Calculated properties

Crystal  Symmetry  System  Functional  Remark  Result
CH3-covered Si-terminated CoSi2(111)  -  slab cell with a surface area of 1.12 nm²  r2SCAN+rVV10//rev-vdW-DF2  not checked against measurements; the surface itself rearranges; the thin slab's top layer has slid  average adsorption energy per adsorbate at a coverage of 8.1 nm⁻² (negative if bound) -2.48 eV; average adsorption energy per adsorbate at a coverage of 9.0 nm⁻² (negative if bound) -2.25 eV; average adsorption energy per adsorbate at a coverage of 9.9 nm⁻² (negative if bound) -2.06 eV
gaseous Ni(CO)2(py)⁺  -  doublet, cation of: dicarbonyl(pyridine)nickel  ωB97X-D3(BJ)  -  Hirshfeld charge on Ni 0.21 e; least positive Hirshfeld partial charge among the CO ligands 0.19 e; most positive stockholder (Hirshfeld) charge on a single carbon monoxide ligand 0.20 e; Hirshfeld charge on the pyridine ligand 0.40 e; spin population (Hirshfeld) of the nickel atom 0.91; min. Hirshfeld spin on one CO ligand 0.02
antipolar Pbca phase of Hf0.5Zr0.5O2 with 12.5% of the cations replaced by Y, another 6.25% by Ce and 3.12% of the O atoms removed for charge compensation  -  σ = 0, single SQS configuration, Hf13Zr13Y4Ce2O62  r2SCAN+rVV10  not checked against measurements; the polar phase is strongly distorted; a more distorted form of the stress-free polar phase is lower  total energy difference with respect to the polar Pca2_1 polymorph 8.3 meV per formula unit
underdense amorphous InGaZnO4 of density 5.53 g/cm³  -  O atom (bonded to 2 Ga and 1 Zn at 1.85 to 1.99 Å), quenched sample no. 1, free of defects  HSE06 on r2SCAN geometries  such values missed their lab check; a learned potential made the glass  C_Q (e²qQ/h) of ¹⁷O 5.01 MHz
α-quartz GeO2  P3121  N on O's site, charge 0, spin 1/2, about C1 symmetry, nucleus: O with 2 Ge at 1.74 Å, 2.85 Å from the atom with the most spin  r2SCAN on HSE06 geometries  -  CQ(¹⁷O) -7.32 MHz; ∫(ρ↑ − ρ↓) dV over the atom's Voronoi cell 0.003 electrons
tetragonal ZrO2:Al,V (P42/nmc, 9.38% Al and 9.38% V relative to all cations)  -  σ = 0, single SQS configuration, Zr26Al3V3O64  r2SCAN+rVV10  the tetragonal cell is distorted, and is tetragonal only on average; the cell is held, and may deform if free  mean Born charge of aluminum 3.32 e; mean Born charge of zirconium 5.42 e; mean Born charge of vanadium 5.39 e; mean Born charge of oxygen -2.61 e
an adatom of K on free-standing monolayer h-BN  -  -  hybrid DFT (HSE06)  such sites, shapes and spins missed their lab check  total spin magnetisation (q = +1) 0.0 Bohr magnetons; K–N bond length to the nearest neighbor (q = +1) 3.06 Å; Bader net charge on potassium in charge state +1 0.94 e; total spin magnetisation (q = 0) 1 Bohr magnetons
planar-constrained hexagonal h-GaN with 33.3% of the cations replaced by Nd  -  σ = 0, single SQS configuration, Ga32Nd16N48  r2SCAN+rVV10  not checked against measurements  relative energy (wurtzite phase = 0) 300.5 meV per formula unit